Calculated properties

LiCuAg3Zn4 intermetallic [Imm2], (010) plane strained biaxially by +0.5% by r²SCAN+SOC -> electronic density of states near the Fermi level (within about 0.2 eV) 0.257 states/eV per atom